DFT results

Al₂C₃N₆ (No. 167) by r²SCAN => r2SCAN phonon thermal conductivity in the a direction at 300 K from Boltzmann transport theory 12.31 W/mK, component of the lattice thermal conductivity tensor along b at 300 K (DFT-r2SCAN, BTE) 12.31 W/mK, c-axis lattice thermal conductivity at 300 K from the Boltzmann transport equation with r2SCAN 18.45 W/mK, Λ_50 at 300 K (phonon BTE, r2SCAN) 26.8 nm, r2SCAN-BTE orientationally averaged lattice thermal conductivity at 300 K in the isotopically pure limit 14.37 W/mK, r2SCAN BTE 4ph share of heat-carrying phonon scattering at T = 300 K 16.1 %
In₂CuAgTe₂Se₂ (No. 5) by r2SCAN+rVV10 => r2SCAN phonon thermal conductivity in the a direction at 300 K from Boltzmann transport theory 2.11 W/mK, component of the lattice thermal conductivity tensor along b at 300 K (DFT-r2SCAN, BTE) 1.82 W/mK, c-axis lattice thermal conductivity at 300 K from the Boltzmann transport equation with r2SCAN 2.28 W/mK, Λ_50 at 300 K (phonon BTE, r2SCAN) 75.7 nm, r2SCAN-BTE orientationally averaged lattice thermal conductivity at 300 K in the isotopically pure limit 2.08 W/mK, r2SCAN BTE 4ph share of heat-carrying phonon scattering at T = 300 K 25.9 %
ScInTe2 (R-3m) by r2SCAN+rVV10 (remark: without scattering by electrons) => r2SCAN phonon thermal conductivity in the a direction at 300 K from Boltzmann transport theory 1.59 W/mK, component of the lattice thermal conductivity tensor along b at 300 K (DFT-r2SCAN, BTE) 1.59 W/mK, c-axis lattice thermal conductivity at 300 K from the Boltzmann transport equation with r2SCAN 1.07 W/mK, r2SCAN-BTE orientationally averaged lattice thermal conductivity at 300 K in the isotopically pure limit 1.42 W/mK, LTC in the direction of easiest heat flow at 300 K from the phonon Boltzmann equation at the r2SCAN level 1.59 W/mK
GdV2O4 (I41/amd) by r²SCAN (remark: without scattering by electrons or spins) => r2SCAN phonon thermal conductivity in the a direction at 300 K from Boltzmann transport theory 7.55 W/mK, component of the lattice thermal conductivity tensor along b at 300 K (DFT-r2SCAN, BTE) 7.55 W/mK, c-axis lattice thermal conductivity at 300 K from the Boltzmann transport equation with r2SCAN 5.99 W/mK, r2SCAN-BTE orientationally averaged lattice thermal conductivity at 300 K in the isotopically pure limit 7.07 W/mK, LTC in the direction of easiest heat flow at 300 K from the phonon Boltzmann equation at the r2SCAN level 7.55 W/mK
Pb₂Mg₂AsP₃ (No. 5) by r2SCAN+rVV10 => r2SCAN phonon thermal conductivity in the a direction at 300 K from Boltzmann transport theory 9.18 W/mK, component of the lattice thermal conductivity tensor along b at 300 K (DFT-r2SCAN, BTE) 7.65 W/mK, c-axis lattice thermal conductivity at 300 K from the Boltzmann transport equation with r2SCAN 8.84 W/mK, Λ_50 at 300 K (phonon BTE, r2SCAN) 221.3 nm, r2SCAN-BTE orientationally averaged lattice thermal conductivity at 300 K in the isotopically pure limit 8.59 W/mK, r2SCAN BTE 4ph share of heat-carrying phonon scattering at T = 300 K 11.0 %
chalcopyrite SnBeAs₂ (No. 122) by r2SCAN+rVV10 => r2SCAN phonon thermal conductivity in the a direction at 300 K from Boltzmann transport theory 26.31 W/mK, component of the lattice thermal conductivity tensor along b at 300 K (DFT-r2SCAN, BTE) 26.31 W/mK, c-axis lattice thermal conductivity at 300 K from the Boltzmann transport equation with r2SCAN 22.74 W/mK, Λ_50 at 300 K (phonon BTE, r2SCAN) 244.0 nm, r2SCAN-BTE orientationally averaged lattice thermal conductivity at 300 K in the isotopically pure limit 26.83 W/mK, 4-phonon to total scattering rate ratio τ_4ph⁻¹/τ_tot⁻¹ for heat-carrying modes at 300 K (r2SCAN with dispersion correction) 7.7 %
AlCoFeTi (No. 216) by r²SCAN => r2SCAN phonon thermal conductivity in the a direction at 300 K from Boltzmann transport theory 71.97 W/mK, component of the lattice thermal conductivity tensor along b at 300 K (DFT-r2SCAN, BTE) 71.97 W/mK, c-axis lattice thermal conductivity at 300 K from the Boltzmann transport equation with r2SCAN 71.97 W/mK, Λ_50 at 300 K (phonon BTE, r2SCAN) 61.1 nm, r2SCAN-BTE orientationally averaged lattice thermal conductivity at 300 K in the isotopically pure limit 83.23 W/mK, r2SCAN BTE 4ph share of heat-carrying phonon scattering at T = 300 K 6.0 %
AlZn₂AgTe₄ (No. 121) by r2SCAN+rVV10 => r2SCAN phonon thermal conductivity in the a direction at 300 K from Boltzmann transport theory 4.65 W/mK, component of the lattice thermal conductivity tensor along b at 300 K (DFT-r2SCAN, BTE) 4.65 W/mK, c-axis lattice thermal conductivity at 300 K from the Boltzmann transport equation with r2SCAN 4.22 W/mK, Λ_50 at 300 K (phonon BTE, r2SCAN) 143.0 nm, r2SCAN-BTE orientationally averaged lattice thermal conductivity at 300 K in the isotopically pure limit 4.56 W/mK, r2SCAN BTE 4ph share of heat-carrying phonon scattering at T = 300 K 21.6 %
TiCu₂O₃ (No. 36) by r²SCAN => r2SCAN phonon thermal conductivity in the a direction at 300 K from Boltzmann transport theory 2.26 W/mK, component of the lattice thermal conductivity tensor along b at 300 K (DFT-r2SCAN, BTE) 2.25 W/mK, c-axis lattice thermal conductivity at 300 K from the Boltzmann transport equation with r2SCAN 1.53 W/mK, Λ_50 at 300 K (phonon BTE, r2SCAN) 3.6 nm, r2SCAN-BTE orientationally averaged lattice thermal conductivity at 300 K in the isotopically pure limit 2.02 W/mK, r2SCAN BTE 4ph share of heat-carrying phonon scattering at T = 300 K 28.1 %
Ag₃LiO₄ (No. 218) by r²SCAN (remark: without scattering by electrons; metallic, and in good metals electrons carry most of the heat; the lattice part leaves out scattering by electrons, so may be too high) => r2SCAN phonon thermal conductivity in the a direction at 300 K from Boltzmann transport theory 7.07 W/mK, component of the lattice thermal conductivity tensor along b at 300 K (DFT-r2SCAN, BTE) 7.07 W/mK, c-axis lattice thermal conductivity at 300 K from the Boltzmann transport equation with r2SCAN 7.07 W/mK, r2SCAN-BTE orientationally averaged lattice thermal conductivity at 300 K in the isotopically pure limit 7.11 W/mK, LTC in the direction of easiest heat flow at 300 K from the phonon Boltzmann equation at the r2SCAN level 7.07 W/mK
Al₃CuAs₂Se₂ (No. 115) by r²SCAN => r2SCAN phonon thermal conductivity in the a direction at 300 K from Boltzmann transport theory 12.48 W/mK, component of the lattice thermal conductivity tensor along b at 300 K (DFT-r2SCAN, BTE) 12.48 W/mK, c-axis lattice thermal conductivity at 300 K from the Boltzmann transport equation with r2SCAN 5.92 W/mK, Λ_50 at 300 K (phonon BTE, r2SCAN) 96.5 nm, r2SCAN-BTE orientationally averaged lattice thermal conductivity at 300 K in the isotopically pure limit 10.44 W/mK, r2SCAN BTE 4ph share of heat-carrying phonon scattering at T = 300 K 15.4 %
Cu2AlBS4 (I-4) by r²SCAN => r2SCAN phonon thermal conductivity in the a direction at 300 K from Boltzmann transport theory 6.73 W/mK, component of the lattice thermal conductivity tensor along b at 300 K (DFT-r2SCAN, BTE) 6.73 W/mK, c-axis lattice thermal conductivity at 300 K from the Boltzmann transport equation with r2SCAN 8.03 W/mK, Λ_50 at 300 K (phonon BTE, r2SCAN) 180.1 nm, r2SCAN-BTE orientationally averaged lattice thermal conductivity at 300 K in the isotopically pure limit 7.22 W/mK, r2SCAN BTE 4ph share of heat-carrying phonon scattering at T = 300 K 9.4 %
WCaSr₂O₆ (No. 14) by r²SCAN => r2SCAN phonon thermal conductivity in the a direction at 300 K from Boltzmann transport theory 2.68 W/mK, component of the lattice thermal conductivity tensor along b at 300 K (DFT-r2SCAN, BTE) 2.48 W/mK, c-axis lattice thermal conductivity at 300 K from the Boltzmann transport equation with r2SCAN 2.76 W/mK, Λ_50 at 300 K (phonon BTE, r2SCAN) 28.0 nm, r2SCAN-BTE orientationally averaged lattice thermal conductivity at 300 K in the isotopically pure limit 2.70 W/mK, r2SCAN BTE 4ph share of heat-carrying phonon scattering at T = 300 K 10.7 %
InZn₂AgS₄ (No. 121) by r²SCAN => r2SCAN phonon thermal conductivity in the a direction at 300 K from Boltzmann transport theory 3.96 W/mK, component of the lattice thermal conductivity tensor along b at 300 K (DFT-r2SCAN, BTE) 3.96 W/mK, c-axis lattice thermal conductivity at 300 K from the Boltzmann transport equation with r2SCAN 3.47 W/mK, Λ_50 at 300 K (phonon BTE, r2SCAN) 60.5 nm, r2SCAN-BTE orientationally averaged lattice thermal conductivity at 300 K in the isotopically pure limit 3.85 W/mK, r2SCAN BTE 4ph share of heat-carrying phonon scattering at T = 300 K 27.6 %
In₂CuAsS₂ (No. 119) by r²SCAN (remark: without scattering by electrons) => r2SCAN phonon thermal conductivity in the a direction at 300 K from Boltzmann transport theory 6.76 W/mK, component of the lattice thermal conductivity tensor along b at 300 K (DFT-r2SCAN, BTE) 6.76 W/mK, c-axis lattice thermal conductivity at 300 K from the Boltzmann transport equation with r2SCAN 4.77 W/mK, r2SCAN-BTE orientationally averaged lattice thermal conductivity at 300 K in the isotopically pure limit 6.11 W/mK, LTC in the direction of easiest heat flow at 300 K from the phonon Boltzmann equation at the r2SCAN level 6.76 W/mK
Cu₂BS₃ (No. 36) by r²SCAN (remark: without scattering by electrons; metallic, and in good metals electrons carry most of the heat; the lattice part leaves out scattering by electrons, so may be too high) => r2SCAN phonon thermal conductivity in the a direction at 300 K from Boltzmann transport theory 5.95 W/mK, component of the lattice thermal conductivity tensor along b at 300 K (DFT-r2SCAN, BTE) 6.91 W/mK, c-axis lattice thermal conductivity at 300 K from the Boltzmann transport equation with r2SCAN 6.67 W/mK, r2SCAN-BTE orientationally averaged lattice thermal conductivity at 300 K in the isotopically pure limit 6.57 W/mK, LTC in the direction of easiest heat flow at 300 K from the phonon Boltzmann equation at the r2SCAN level 6.91 W/mK
Gd3ZnAlS7 (P63) by r²SCAN (remark: without scattering by spins) => r2SCAN phonon thermal conductivity in the a direction at 300 K from Boltzmann transport theory 1.16 W/mK, component of the lattice thermal conductivity tensor along b at 300 K (DFT-r2SCAN, BTE) 1.16 W/mK, c-axis lattice thermal conductivity at 300 K from the Boltzmann transport equation with r2SCAN 2.07 W/mK, r2SCAN-BTE orientationally averaged lattice thermal conductivity at 300 K in the isotopically pure limit 1.49 W/mK, LTC in the direction of easiest heat flow at 300 K from the phonon Boltzmann equation at the r2SCAN level 2.07 W/mK
α-Al₄SiC₄ by r2SCAN+rVV10 => r2SCAN phonon thermal conductivity in the a direction at 300 K from Boltzmann transport theory 33.41 W/mK, component of the lattice thermal conductivity tensor along b at 300 K (DFT-r2SCAN, BTE) 33.41 W/mK, c-axis lattice thermal conductivity at 300 K from the Boltzmann transport equation with r2SCAN 20.71 W/mK, Λ_50 at 300 K (phonon BTE, r2SCAN) 48.4 nm, r2SCAN-BTE orientationally averaged lattice thermal conductivity at 300 K in the isotopically pure limit 29.43 W/mK, r2SCAN BTE 4ph share of heat-carrying phonon scattering at T = 300 K 3.6 %
HfBaSi₃O₉ (No. 188) by r²SCAN => r2SCAN phonon thermal conductivity in the a direction at 300 K from Boltzmann transport theory 2.36 W/mK, component of the lattice thermal conductivity tensor along b at 300 K (DFT-r2SCAN, BTE) 2.36 W/mK, c-axis lattice thermal conductivity at 300 K from the Boltzmann transport equation with r2SCAN 3.71 W/mK, Λ_50 at 300 K (phonon BTE, r2SCAN) 41.6 nm, r2SCAN-BTE orientationally averaged lattice thermal conductivity at 300 K in the isotopically pure limit 2.85 W/mK, r2SCAN BTE 4ph share of heat-carrying phonon scattering at T = 300 K 6.0 %
Sn(SO4)2 (C2/c) by r2SCAN+rVV10 => r2SCAN phonon thermal conductivity in the a direction at 300 K from Boltzmann transport theory 1.59 W/mK, component of the lattice thermal conductivity tensor along b at 300 K (DFT-r2SCAN, BTE) 0.94 W/mK, c-axis lattice thermal conductivity at 300 K from the Boltzmann transport equation with r2SCAN 2.69 W/mK, Λ_50 at 300 K (phonon BTE, r2SCAN) 12.9 nm, r2SCAN-BTE orientationally averaged lattice thermal conductivity at 300 K in the isotopically pure limit 1.48 W/mK, r2SCAN BTE 4ph share of heat-carrying phonon scattering at T = 300 K 23.7 %
Ti₂Al₅NaO₁₂ (No. 55) by r²SCAN => r2SCAN phonon thermal conductivity in the a direction at 300 K from Boltzmann transport theory 4.78 W/mK, component of the lattice thermal conductivity tensor along b at 300 K (DFT-r2SCAN, BTE) 4.05 W/mK, c-axis lattice thermal conductivity at 300 K from the Boltzmann transport equation with r2SCAN 16.87 W/mK, Λ_50 at 300 K (phonon BTE, r2SCAN) 11.1 nm, r2SCAN-BTE orientationally averaged lattice thermal conductivity at 300 K in the isotopically pure limit 8.64 W/mK, r2SCAN BTE 4ph share of heat-carrying phonon scattering at T = 300 K 8.8 %
Si₂BP (No. 122) by r²SCAN => r2SCAN phonon thermal conductivity in the a direction at 300 K from Boltzmann transport theory 161.39 W/mK, component of the lattice thermal conductivity tensor along b at 300 K (DFT-r2SCAN, BTE) 161.39 W/mK, c-axis lattice thermal conductivity at 300 K from the Boltzmann transport equation with r2SCAN 164.79 W/mK, Λ_50 at 300 K (phonon BTE, r2SCAN) 461.2 nm, r2SCAN-BTE orientationally averaged lattice thermal conductivity at 300 K in the isotopically pure limit 173.26 W/mK, r2SCAN BTE 4ph share of heat-carrying phonon scattering at T = 300 K 4.0 %
Mg14CdZnO16 (P4/mmm) by r²SCAN => r2SCAN phonon thermal conductivity in the a direction at 300 K from Boltzmann transport theory 15.60 W/mK, component of the lattice thermal conductivity tensor along b at 300 K (DFT-r2SCAN, BTE) 15.60 W/mK, c-axis lattice thermal conductivity at 300 K from the Boltzmann transport equation with r2SCAN 15.94 W/mK, Λ_50 at 300 K (phonon BTE, r2SCAN) 163.5 nm, r2SCAN-BTE orientationally averaged lattice thermal conductivity at 300 K in the isotopically pure limit 16.21 W/mK, r2SCAN BTE 4ph share of heat-carrying phonon scattering at T = 300 K 4.5 %
Zn₃TeSe₂ (No. 9) by r2SCAN+rVV10 => r2SCAN phonon thermal conductivity in the a direction at 300 K from Boltzmann transport theory 11.70 W/mK, component of the lattice thermal conductivity tensor along b at 300 K (DFT-r2SCAN, BTE) 10.34 W/mK, c-axis lattice thermal conductivity at 300 K from the Boltzmann transport equation with r2SCAN 11.75 W/mK, Λ_50 at 300 K (phonon BTE, r2SCAN) 137.1 nm, r2SCAN-BTE orientationally averaged lattice thermal conductivity at 300 K in the isotopically pure limit 11.60 W/mK, r2SCAN BTE 4ph share of heat-carrying phonon scattering at T = 300 K 15.0 %